Calculations on missing O atom with S added, near the boundary of amorphous HfO₂ on amorphous SiO₂ (in the amorphous HfO₂, 0.3 Å away from interface 1) with TASK (remark: one site in one model; the glass itself may hold the carrier; includes a wider rearrangement of the stack; the same calculation in HSE06 missed its lab check) yield a (+2/0) charge transition level above the VBM of amorphous HfO₂ of 0.89 eV.
Calculations on an O vacancy with added H near the interface of amorphous HfO2 on amorphous Al2O3 (5.5 Å into the amorphous HfO2 from interface 1) with HSE06 hybrid DFT (remark: one site in one model; a metastable level; the passivant doesn't stay bonded at the defect; includes a wider rearrangement of the stack; its depth differs with its charge; this method missed its lab check) yield a (+2/+1) charge transition level above the VBM of amorphous HfO₂ of 2.14 eV.
Calculations on near-interface N vacancy in HfO₂/GaN(0001) (in GaN, 4.1 Å from interface 1 (GaN (0001), Ga face, against HfO₂), 4 Ga neighbours) with HSE06 hybrid DFT (remark: one site in one model; a metastable level; this method missed its lab check) yield a (+2/+1) charge transition level above the VBM of amorphous HfO₂ of 1.58 eV, a trap depth below the conduction band of amorphous HfO₂, +2/+1 transition of 3.97 eV, an Et − Ev (+1/0), GaN of 3.03 eV, a thermodynamic transition level (+1/0), energy below the conduction band edge of GaN of 0.18 eV, a (+1/0) charge transition level above the VBM of amorphous HfO₂ of 4.13 eV and a trap depth below the conduction band of amorphous HfO₂, +1/0 transition of 1.43 eV.